| crystal | case | functional | remark | result |
|---|---|---|---|---|
| hydrolysis of the Si-Si bond in SiF$_{3}$-SiH$_{2}$OH (a cluster model of silicon) in aqueous solution | 3 further explicit waters, in pure water, associative path | ωB97M-V/C-PCM//B3LYP-D4 | this method missed its lab check; the change with temperature is unreliable | log10 of the Eyring rate constant per bond (s⁻¹) in pure water at 80 °C -1.5; log10 of the Eyring rate constant per bond (s⁻¹) in pure water at 160 °C -0.3 |
| H$_{2}$SO$_{4}$ attack on an Al(OH)$_{2}$(H$_{2}$O)-NHAl(OH)$_{2}$(H$_{2}$O) cluster representing AlN with Al–N bond rupture in aqueous medium | 3 further explicit waters, etchant at 1 mol/L, its parts already together, a path on which the metal first binds the new group | r2SCAN-D4/SMD//B3LYP-D4 | this method missed its lab check; the change with temperature is unreliable; the metal has fewer neighbors than in many solids, so may react far more easily than its film; the metal may hold too few waters; ωB97M-V's barriers on metals are below measured ones; forms with a further bridge, which can be much lower, were left out | lg(k/s⁻¹) per bond from Eyring theory at 80 °C and c(preassociated etchant) = 1 mol/L 3.3; lg(k/s⁻¹) per bond from Eyring theory at 160 °C and c(preassociated etchant) = 1 mol/L 5.2 |
| the aqueous oxidation of the Si-H bond of SiH2(CH3)-H (a cluster model of hydrogen-rich SiC or SiCO) by H2O2 | 3 further explicit waters, etchant at 1 mol/L, one-step oxidation | PBE0-D3(BJ)/SMD//B3LYP-D4 | this method missed its lab check; the change with temperature is unreliable | log10(k$_{Eyring}$/s⁻¹) per bond at 80 °C with 1 mol/L etchant -8.1 |
| the aqueous cleavage of the Si-H bond of Si(GeH3)3-H (a cluster model of SiGe) by HF with H3O⁺ | 3 further explicit waters, etchant at 1 mol/L, its parts already together, direct path with no adduct | r2SCAN-D4/SMD//B3LYP-D4 | this method missed its lab check; the change with temperature is unreliable | lg(k/s⁻¹) per bond from Eyring theory at 80 °C and c(preassociated etchant) = 1 mol/L -3.3 |
| wet-etch step in which aqueous HF$_{2}$⁻ breaks the Si-N bond of the SiBN cluster model SiF$_{3}$-NHBH$_{2}$ | 3 further explicit waters, etchant at 1 mol/L, associative path | ωB97M-V/C-PCM//B3LYP-D4 | this method missed its lab check; the change with temperature is unreliable; ωB97M-V's Si-N barriers are far below those from measured etch rates | log10(k$_{Eyring}$/s⁻¹) per bond at 80 °C with 1 mol/L etchant 4.9 |
| attack of HF$_{2}$⁻ on Si(CH$_{2}$CH$_{2}$CF$_{3}$)(CH$_{3}$)$_{2}$-OSiH$_{3}$ (a cluster representing a silylated oxide or low-κ dielectric film) that breaks the Si–O bond in water | 3 further explicit waters, etchant at 1 mol/L, associative path | ωB97M-V/C-PCM//B3LYP-D4 | this method missed its lab check; the change with temperature is unreliable | log10(k$_{Eyring}$/s⁻¹) per bond at 80 °C with 1 mol/L etchant -2.1 |
| Si–Br bond rupture by F⁻(aq) in the post-halogen-etch silicon model cluster Si(SiH$_{3}$)$_{3}$–Br | 6 further explicit waters, etchant at 1 mol/L, associative path | r2SCAN-D4/SMD//B3LYP-D4 | this method missed its lab check; the change with temperature is unreliable; rough, as its top isn't a saddle | log10(k$_{Eyring}$/s⁻¹) per bond at 80 °C with 1 mol/L etchant 7.6 |
| Si–Ge bond cleavage in Si(GeH$_{3}$)$_{3}$-GeH$_{3}$ (a cluster model of SiGe) by aqueous F⁻ in the presence of NH$_{4}$⁺ | 3 further explicit waters, etchant at 1 mol/L, its parts already together, associative path | ωB97M-V/C-PCM//B3LYP-D4 | this method missed its lab check; the change with temperature is unreliable; ωB97M-V's barriers for Ge and SiGe are far above those from measured etch rates | lg(k/s⁻¹) per bond from Eyring theory at 80 °C and c(preassociated etchant) = 1 mol/L -5.8 |
| aqueous-phase reaction of F⁻ with Si(OH)$_{3}$-SiH$_{2}$F (Si cluster model) that breaks the Si-Si bond | 3 further explicit waters, etchant at 1 mol/L, associative path | LC-ωPBE-D3(BJ)/SMD//B3LYP-D4 | this method missed its lab check; the change with temperature is unreliable | log10(k$_{Eyring}$/s⁻¹) per bond at 80 °C with 1 mol/L etchant 0.9 |
| HCl attack on a Ga(OH)F(H$_{2}$O)-NHGa(OH)$_{2}$(H$_{2}$O) cluster representing GaN with Ga–N bond rupture in aqueous medium | 3 further explicit waters, etchant at 1 mol/L, its parts already together, a path on which the metal first binds the new group | PBE0-D3(BJ)/SMD//B3LYP-D4 | this method missed its lab check; the change with temperature is unreliable; the metal has fewer neighbors than in many solids, so may react far more easily than its film; the metal may hold too few waters; ωB97M-V's barriers on metals are below measured ones; forms with a further bridge, which can be much lower, were left out | lg(k/s⁻¹) per bond from Eyring theory at 80 °C and c(preassociated etchant) = 1 mol/L 3.9 |
| the aqueous cleavage of the Si-N bond of Si(OSiH3)3-NHSiH3 (a cluster model of silicon oxynitride) by H3PO4 with H3O⁺ | 3 further explicit waters, etchant at 1 mol/L, its parts already together, associative path | LC-ωPBE-D3(BJ)/SMD//B3LYP-D4 | this method missed its lab check; the change with temperature is unreliable; ωB97M-V's Si-N barriers are far below those from measured etch rates | lg(k/s⁻¹) per bond from Eyring theory at 80 °C and c(preassociated etchant) = 1 mol/L 5.9; lg(k/s⁻¹) per bond from Eyring theory at 160 °C and c(preassociated etchant) = 1 mol/L 5.2 |
| the aqueous cleavage of the Si-N bond of SiF3-N(CH3)SiH3 (a cluster model of SiCN) by HF | 3 further explicit waters, etchant at 1 mol/L, associative path | r2SCAN-D4/SMD//B3LYP-D4 | this method missed its lab check; the change with temperature is unreliable; ωB97M-V's Si-N barriers are far below those from measured etch rates | log10(k$_{Eyring}$/s⁻¹) per bond at 80 °C with 1 mol/L etchant 6.6 |
| F⁻-induced Si-H bond rupture in the SiH$_{2}$(GeH$_{3}$)-H cluster of SiGe, with NH$_{4}$⁺, in water | 3 further explicit waters, etchant at 1 mol/L, its parts already together, associative path | PBE0-D3(BJ)/SMD//B3LYP-D4 | this method missed its lab check; the change with temperature is unreliable | lg(k/s⁻¹) per bond from Eyring theory at 80 °C and c(preassociated etchant) = 1 mol/L -1.7 |
| aqueous cleavage of the Si-Ge bond of Si(OH)2-Ge on an edge of a ten-atom cage cut from silicon and capped with H, as on a (100) face, with Si elsewhere (a cluster model of SiGe) by water | 3 further explicit waters, in pure water, associative path | r2SCAN-D4/SMD//B3LYP-D4 | this method missed its lab check; the change with temperature is unreliable; ωB97M-V's barriers for Ge and SiGe are far above those from measured etch rates | log10 of the Eyring rate constant per bond (s⁻¹) in pure water at 80 °C 4.6; log10 of the Eyring rate constant per bond (s⁻¹) in pure water at 160 °C 4.7 |
| Si–N bond-breaking reaction of the SiCN model cluster Si(CH$_{2}$SiH$_{3}$)(OH)$_{2}$-NHSiH$_{3}$ with HO$_{2}$⁻ (O–O bond retained) in water | 3 further explicit waters, etchant at 1 mol/L, associative path | r2SCAN-D4/SMD//B3LYP-D4 | this method missed its lab check; the change with temperature is unreliable; ωB97M-V's Si-N barriers are far below those from measured etch rates | log10(k$_{Eyring}$/s⁻¹) per bond at 80 °C with 1 mol/L etchant 4.8 |
| aqueous cleavage of the Si-B bond of SiH2(OH)-BH3⁻ (a cluster model of boron-doped silicon) by OH⁻ with N(CH3)4⁺ | 3 further explicit waters, etchant at 1 mol/L, its parts already together, direct path with no adduct | LC-ωPBE-D3(BJ)/SMD//B3LYP-D4 | this method missed its lab check; the change with temperature is unreliable | lg(k/s⁻¹) per bond from Eyring theory at 80 °C and c(preassociated etchant) = 1 mol/L -9.4 |
| the aqueous cleavage of the Ti-O bond of TiF3-OTi(OH)3 (a cluster model of TiO2) by HCl | 3 further explicit waters, etchant at 1 mol/L, its parts already together, a path on which the metal first binds the new group | LC-ωPBE-D3(BJ)/SMD//B3LYP-D4 | this method missed its lab check; the metal has fewer neighbors than in many solids, so may react far more easily than its film; the metal may hold too few waters; ωB97M-V's barriers on metals are below measured ones; forms with a further bridge, which can be much lower, were left out | lg(k/s⁻¹) per bond from Eyring theory at 25 °C and c(preassociated etchant) = 1 mol/L 1.9 |
| aqueous cleavage of the Si-N bond of the silicon oxynitride cluster model Si(OSiH$_{3}$)$_{3}$-NHSiH$_{3}$ by OH⁻ with N(CH$_{3}$)$_{4}$⁺ | 3 further explicit waters, etchant at 1 mol/L, its parts already together, associative path | ωB97M-V/C-PCM//B3LYP-D4 | this method missed its lab check; the change with temperature is unreliable; ωB97M-V's Si-N barriers are far below those from measured etch rates | lg(k/s⁻¹) per bond from Eyring theory at 80 °C and c(preassociated etchant) = 1 mol/L 5.2 |
| the aqueous cleavage of the Si-C bond of SiF3-CH2F (a cluster model of a low-k film, as made or after a plasma) by HF2⁻ | 3 further explicit waters, etchant at 1 mol/L, associative path | PBE0-D3(BJ)/SMD//B3LYP-D4 | this method missed its lab check; the change with temperature is unreliable | log10(k$_{Eyring}$/s⁻¹) per bond at 80 °C with 1 mol/L etchant -2.3 |
| the aqueous cleavage of the Si-H bond of Si(GeH3)3-H (a cluster model of SiGe) by NH2O⁻ | 3 further explicit waters, etchant at 1 mol/L, associative path | r2SCAN-D4/SMD//B3LYP-D4 | this method missed its lab check; the change with temperature is unreliable | log10(k$_{Eyring}$/s⁻¹) per bond at 80 °C with 1 mol/L etchant 1.5 |
| the aqueous cleavage of the Si-N bond of Si(NH2)2(OH)-NH2 (a cluster model of silicon nitride) by H2PO4⁻ | 3 further explicit waters, etchant at 1 mol/L, associative path | ωB97M-V/C-PCM//B3LYP-D4 | this method missed its lab check; the change with temperature is unreliable; ωB97M-V's Si-N barriers are far below those from measured etch rates | log10(k$_{Eyring}$/s⁻¹) per bond at 80 °C with 1 mol/L etchant 5.7; log10(k$_{Eyring}$/s⁻¹) per bond at 160 °C with 1 mol/L etchant 5.3 |
| oxidation of the Si-H bond of SiH$_{2}$(SiH$_{3}$)-H by peracetic acid in HF-containing aqueous solution, SiH$_{2}$(SiH$_{3}$)-H modelling Si | 3 further explicit waters, etchant at 1 mol/L, its parts already together, one-step oxidation | PBE0-D3(BJ)/SMD//B3LYP-D4 | this method missed its lab check; the change with temperature is unreliable; another saddle is lower in this method | lg(k/s⁻¹) per bond from Eyring theory at 80 °C and c(preassociated etchant) = 1 mol/L -6.8 |
| hydrolysis of the B-O bond in B(OH)$_{2}$-OSi(OH)$_{3}$ (a borosilicate glass cluster model) by water in aqueous solution | 2 further explicit waters, in pure water, associative path | r2SCAN-D4/SMD//B3LYP-D4 | this method missed its lab check; the change with temperature is unreliable | log10 of the Eyring rate constant per bond (s⁻¹) in pure water at 80 °C 2.8; log10 of the Eyring rate constant per bond (s⁻¹) in pure water at 160 °C 2.8 |
| the aqueous oxidation of the Si-Ge bond of SiH(GeH3)(OH)-GeH3 (a cluster model of SiGe) by ClO⁻ | 3 further explicit waters, etchant at 1 mol/L, one-step oxidation | LC-ωPBE-D3(BJ)/SMD//B3LYP-D4 | this method missed its lab check; the change with temperature is unreliable; only the oxidant's O transfer was searched, and its Cl transfer may be much faster; ωB97M-V's barriers for Ge and SiGe are far above those from measured etch rates | log10(k$_{Eyring}$/s⁻¹) per bond at 80 °C with 1 mol/L etchant 4.2 |